Cu2HgSiSe4 (space group I-42m) was studied in DFT (r2SCAN), where its vibrational Helmholtz energy A_vib at 50 K equals 28 meV/atom, its vibrational Helmholtz energy A_vib at 100 K equals 22 meV/atom, its vibrational Helmholtz energy A_vib at 200 K equals -2 meV/atom, its vibrational Helmholtz energy A_vib at 298 K equals -37 meV/atom, its vibrational Helmholtz energy A_vib at 600 K equals -186 meV/atom and its vibrational Helmholtz energy A_vib at 1000 K equals -443 meV/atom.
Within DFT (r2SCAN), Zr2Fe3Ge (space group P63/mmc, hexagonal) is found to have a vibrational Helmholtz energy A_vib at 50 K of 35 meV/atom, a vibrational Helmholtz energy A_vib at 100 K of 33 meV/atom, a vibrational Helmholtz energy A_vib at 200 K of 19 meV/atom, a vibrational Helmholtz energy A_vib at 298 K of -7 meV/atom, a vibrational Helmholtz energy A_vib at 600 K of -126 meV/atom and a vibrational Helmholtz energy A_vib at 1000 K of -344 meV/atom.